First-principles data

Task: estimate the r²SCAN result for MnIr₈ (space group I4/mmm, #139).
Answer: saturation magnetization 0.11 T and spin polarization at the Fermi level 5 %

Task: estimate the r2SCAN+U result for Pb₂CoPuO₆ (space group C2/m, #12).
Answer: on-site magnetic moment m_Co 2.54 Bohr magnetons and on-site magnetic moment m_Pu 2.17 Bohr magnetons

Task: estimate the r²SCAN result for Li₂CaZrS₄ (space group P2/m, #10).
Answer: average volume per atom 19.4 A^3/atom

Q: What does HSE give for Na₃FeSe₃ (space group P2₁/c, #14)?
A: The calculated minimum direct band gap is 2.36 eV.

Q: What does r2SCAN+U give for Ga₂AlCrO₆ (space group R3, #146)?
A: The elastic shear modulus is 122 GPa, the Young's modulus (Y) is 312 GPa, the Poisson's ratio ν is 0.28, the mass density is 5.56 g/cc, the bulk modulus −V(∂P/∂V) is 239 GPa and the universal elastic anisotropy (A_U) is 0.17.

Q: What does r2SCAN+U give for ZnGaVO₄ (space group C2/m, #12)?
A: The E_above_hull is 16 meV per atom and the mass density is 5.63 g/cc.

Q: What does r²SCAN give for Mn₂NiSb₆ (space group P3̄1m, #162)?
A: The max. atomic-sphere spin moment m_s is 3.44 Bohr magnetons.

Task: estimate the r²SCAN result for LaNb₆Sn₆ (space group P6/mmm, #191).
Answer: (ρλ)_max (worst transport axis) 108 ×10⁻¹⁶ Ω m²

Task: estimate the r2SCAN+rVV10 shifted to the HSE06 gap result for C₂₄H₃₀Cl₂N₆Pd (space group P1̄, #2).
Answer: n(0) 1.73, high-frequency dielectric constant 2.98, index of refraction n for 589 nm light 1.76, zero-frequency electronic birefringence Δn(0) 0.132, birefringence (λ = 589 nm) 0.143 and V_d 32

Q: What does r²SCAN give for Y3Pt4Ge6 (space group P21/m)?
A: The bulk modulus K is 130 GPa.

Task: estimate the r2SCAN+rVV10 result for Ga₂SnBi₂ (space group I4/mmm, #139).
Answer: formation energy from the elements 0.18 eV/atom

Q: What does r²SCAN give for Ba₂MgIn₄Sn₃ (space group P4̄m2, #115)?
A: The formation energy from the elements is -0.43 eV/atom.